- CsRb2PdF6 [P21/c]: r2SCAN meta-GGA mean Bader basin volume V_Bader of Cs 35.2 Å³, mean Bader basin volume V_Bader of Rb 27.0 Å³, mean Bader basin volume V_Bader of Pd 12.5 Å³, mean Bader basin volume V_Bader of F 16.9 Å³
- NiBa2H6 [Cmce, No. 64]: r2SCAN meta-GGA mean Bader basin volume V_Bader of Ba 25.8 Å³, mean Bader basin volume V_Bader of Ni 14.5 Å³, mean Bader basin volume V_Bader of H 9.5 Å³
- Pt5Co [C2/m, No. 12]: r2SCAN meta-GGA mean Bader basin volume V_Bader of Co 10.0 Å³, mean Bader basin volume V_Bader of Pt 15.7 Å³
- Gd2TeS2 [P-3m1, No. 164]: r²SCAN+rVV10 mean Bader basin volume V_Bader of Gd 17.6 Å³, mean Bader basin volume V_Bader of Te 42.5 Å³, mean Bader basin volume V_Bader of S 28.3 Å³
- C3H11IN2 [P21/c]: r²SCAN+rVV10 mean Bader basin volume V_Bader of C 8.0 Å³, mean Bader basin volume V_Bader of H 5.6 Å³, mean Bader basin volume V_Bader of N 14.1 Å³, mean Bader basin volume V_Bader of I 53.0 Å³
- Ta2NiSe5 (tantalum nickel selenide) [Cmcm, No. 63]: r²SCAN+rVV10 mean Bader basin volume V_Bader of Ni 12.2 Å³, mean Bader basin volume V_Bader of Ta 13.0 Å³, mean Bader basin volume V_Bader of Se 27.7 Å³
- GaAuCu2 [Pmmn, No. 59]: r2SCAN meta-GGA mean Bader basin volume V_Bader of Cu 11.7 Å³, mean Bader basin volume V_Bader of Au 19.3 Å³, mean Bader basin volume V_Bader of Ga 12.5 Å³
- CrYS3 [Pnma, No. 62]: r2SCAN meta-GGA mean Bader basin volume V_Bader of Y 14.2 Å³, mean Bader basin volume V_Bader of Cr 9.5 Å³, mean Bader basin volume V_Bader of S 22.4 Å³
- Cs2LiTlBi2 [Ibam]: r²SCAN+rVV10 mean Bader basin volume V_Bader of Cs 42.9 Å³, mean Bader basin volume V_Bader of Li 4.7 Å³, mean Bader basin volume V_Bader of Tl 30.3 Å³, mean Bader basin volume V_Bader of Bi 55.8 Å³
- GaPt2CeSi [P4/nmm, No. 129]: r2SCAN meta-GGA mean Bader basin volume V_Bader of Ce 19.6 Å³, mean Bader basin volume V_Bader of Pt 23.4 Å³, mean Bader basin volume V_Bader of Ga 14.2 Å³, mean Bader basin volume V_Bader of Si 11.5 Å³
- Li5MnCl8 [Cmmm]: r²SCAN+U mean Bader basin volume V_Bader of Li 3.6 Å³, mean Bader basin volume V_Bader of Mn 9.4 Å³, mean Bader basin volume V_Bader of Cl 30.1 Å³
- RhHfSi2 [Cmcm, No. 63]: r2SCAN meta-GGA mean Bader basin volume V_Bader of Hf 14.1 Å³, mean Bader basin volume V_Bader of Rh 20.6 Å³, mean Bader basin volume V_Bader of Si 14.0 Å³
- K2U2TiTe6 [C2/m]: r²SCAN+rVV10 mean Bader basin volume V_Bader of K 22.9 Å³, mean Bader basin volume V_Bader of U 23.2 Å³, mean Bader basin volume V_Bader of Ti 12.5 Å³, mean Bader basin volume V_Bader of Te 47.6 Å³
- Tl2KSbCl6 [R3, No. 146]: r²SCAN+rVV10 mean Bader basin volume V_Bader of K 20.6 Å³, mean Bader basin volume V_Bader of Tl 34.6 Å³, mean Bader basin volume V_Bader of Sb 19.2 Å³, mean Bader basin volume V_Bader of Cl 33.7 Å³
- AgRh3La6 [P21/m, No. 11]: r2SCAN meta-GGA mean Bader basin volume V_Bader of La 27.4 Å³, mean Bader basin volume V_Bader of Rh 33.1 Å³, mean Bader basin volume V_Bader of Ag 36.7 Å³
- Zr6CO2 [P-31m, No. 162]: r2SCAN meta-GGA mean Bader basin volume V_Bader of Zr 18.3 Å³, mean Bader basin volume V_Bader of C 14.5 Å³, mean Bader basin volume V_Bader of O 10.9 Å³
- GaZnCu2 [Fm-3m, No. 225]: r2SCAN meta-GGA mean Bader basin volume V_Bader of Cu 12.6 Å³, mean Bader basin volume V_Bader of Zn 12.0 Å³, mean Bader basin volume V_Bader of Ga 13.7 Å³
- BeKSbSe3 [P21/m, No. 11]: r²SCAN+rVV10 mean Bader basin volume V_Bader of K 21.2 Å³, mean Bader basin volume V_Bader of Be 2.5 Å³, mean Bader basin volume V_Bader of Sb 23.4 Å³, mean Bader basin volume V_Bader of Se 36.4 Å³
- SrCd2P2 [P-3m1]: r2SCAN meta-GGA mean Bader basin volume V_Bader of Sr 19.1 Å³, mean Bader basin volume V_Bader of Cd 20.8 Å³, mean Bader basin volume V_Bader of P 29.6 Å³
- In9Ni2Ca [P6/mmm, No. 191]: r2SCAN meta-GGA mean Bader basin volume V_Bader of Ca 19.4 Å³, mean Bader basin volume V_Bader of Ni 15.4 Å³, mean Bader basin volume V_Bader of In 25.5 Å³
- Al4Ta [I4/m, No. 87]: r2SCAN meta-GGA mean Bader basin volume V_Bader of Ta 23.5 Å³, mean Bader basin volume V_Bader of Al 14.1 Å³
- Ni4BaAs2 [R-3m, No. 166]: r2SCAN meta-GGA mean Bader basin volume V_Bader of Ba 26.5 Å³, mean Bader basin volume V_Bader of Ni 11.9 Å³, mean Bader basin volume V_Bader of As 20.4 Å³
- AlFe6Si [P4/mmm, No. 123]: r2SCAN meta-GGA mean Bader basin volume V_Bader of Fe 12.3 Å³, mean Bader basin volume V_Bader of Al 7.0 Å³, mean Bader basin volume V_Bader of Si 13.2 Å³
- Ga4Co5Y2 [Fmmm, No. 69]: r2SCAN meta-GGA mean Bader basin volume V_Bader of Y 15.7 Å³, mean Bader basin volume V_Bader of Co 15.9 Å³, mean Bader basin volume V_Bader of Ga 16.0 Å³